## Fr4SbAs5 in Cm
DFT (PBEsol) results
electron effective mass: 0.39 electron masses

## TaOI2 in C2/m, sheet, 1 layer
HISS results
electron effective mass: 0.60 electron masses

## BaMgS2 in Pnma, orthorhombic
HISS+SOC results
electron effective mass: 0.48 electron masses

## BaHfAs2O8 in C2/m, monoclinic
DFT (r2SCAN) results
remark: doubtful
electron effective mass: 0.50 electron masses

## Ca4BiTe2Br in I4/mmm, tetragonal
rev-vdW-DF2 results
remark: doubtful
electron effective mass: 0.36 electron masses

## MgSn4ZnO6 in Cm, sheet, 1 layer
HISS results
electron effective mass: 0.85 electron masses

## Te2Se in R3m, rhombohedral
vdW-DF-C09 results
electron effective mass: 0.11 electron masses

## K2NaBi in P63/mmc, hexagonal
MS0 results
remark: doubtful: the gap is so narrow that the bands may be inverted
electron effective mass: 0.08 electron masses

## ZnAl2SiAs4 in I-42m, tetragonal
rVV10 results
electron effective mass: 0.07 electron masses

## ordered Zn0.2Cd0.8Se0.4S0.6 in C2, monoclinic
AK13 results
electron effective mass: 0.24 electron masses

## ordered Bi2Si0.5Ge0.5O5 in Cm, monoclinic
DFT (r2SCAN) results
remark: doubtful
electron effective mass: 0.57 electron masses

## ordered Al0.25In0.5Ga0.25Te0.25Se0.25S0.5 in Pm, monoclinic
DFT (LDA) results
electron effective mass: 0.28 electron masses

## Ag2ZnSnS4 in Pmc21, orthorhombic
r²SCAN-L results
electron effective mass: 0.14 electron masses

## BaSrZn2O4 in Amm2
WC results
electron effective mass: 0.31 electron masses

## ordered In0.75Ga0.25Se0.75S0.25 in Pm, monoclinic, atomically thin sheet, 2-layer stack
DFT (LDA) results
electron effective mass: 0.15 electron masses

## KLiPdCl6 in P312, trigonal
DFT (PBEsol) results
remark: doubtful
electron effective mass: 5.97 electron masses

## YLuW2N6 in C2/c, monoclinic
optPBE-vdW results
electron effective mass: 1.38 electron masses

## Cs3AlGa2Bi3H3 in R3
HLE17 results
remark: doubtful: the gap is so narrow that the bands may be inverted
electron effective mass: 0.03 electron masses

## Ga2Te5 in Cmc21, orthorhombic, atomically thin sheet, 1L nanosheet
DFT (LDA) results
electron effective mass: 0.22 electron masses

## PtOF2 in Pca21, orthorhombic, atomically thin sheet, 1L nanosheet
HSE06+D3 results
electron effective mass: 1.34 electron masses

## Ba4N2HBr in R-3m, rhombohedral
DFT (r2SCAN) results
electron effective mass: 0.75 electron masses

## K4Li3AgTi2S8 in P1, triclinic
DFT (r2SCAN) results
remark: doubtful
electron effective mass: 8.89 electron masses

## AsNbO4 in P-1, triclinic, atomically thin sheet, 1L nanosheet
DFT (LDA) results
electron effective mass: 2.13 electron masses

## Tl2InN3O6 in C2, monoclinic
DFT (LDA) results
electron effective mass: 1.02 electron masses

## Sn2SiTe3S in Cm
DFT (r2SCAN) results
electron effective mass: 0.59 electron masses

## Te2SeSO8 in Cm, monoclinic
DFT (r2SCAN) results
electron effective mass: 0.57 electron masses

## ordered In0.25Ga0.75VO4 in C2, monoclinic
mBJ results
electron effective mass: 2.43 electron masses

## MgCd3Zn2Se6 in Cm, monoclinic
DFT (PBEsol) results
electron effective mass: 0.09 electron masses

## ordered Al2Te1.5S0.5Se in Cm, monoclinic
DFT (PBEsol) results
electron effective mass: 0.38 electron masses

## Ge2SnF8 in C2/m, monoclinic, atomically thin sheet, 1L nanosheet
r²SCAN+rVV10+SOC results
electron effective mass: 0.70 electron masses

## In2GaBNP3 in P1, triclinic
TPSS results
remark: doubtful: the gap is so narrow that the bands may be inverted
electron effective mass: 0.15 electron masses

## ilmenite-type CuVO3 in R-3, rhombohedral
mBJ results
electron effective mass: 1.84 electron masses